* RuIrO4 (P-421m), Sb substituting for Ir, 1 in 4: DFT-LDA density of states within about 0.4 eV of the Fermi energy 0.464 states/eV per atom